Calculated properties

compound & symmetry & case & experiment & method & result \\
\hline
Sc$_{4}$Pd$_{2}$AuZn & R-3m & Mössbauer hyperfine parameters of 197Au & - & r²SCAN & Au quadrupole splitting 0.14 mm/s; Au-site V$_{zz}$ 1.32 ×10²¹ V/m²; quadrupole asymmetry parameter for gold 0.00 \\
VRhP & Pnma & - & - & r2SCAN+SOC & orbital magnetic moment of vanadium with spins along the b axis 0.003 μ_B; local orbital moment on V for spin quantisation along the c axis 0.004 μ_B \\
corundum-type vanadium sesquioxide & - & - & formation enthalpy = -1219.4 kJ/mol (298 K) & r2SCAN0 & formation energy -3.1 eV per atom \\
Nb$_{2}$Fe$_{3}$Sn & P6$_{3}$/mmc & - & - & r2SCAN+SOC & magnetocrystalline anisotropy constant 1.22 MJ/m³; E$_{MAE}$ 0.23 meV per magnetic atom \\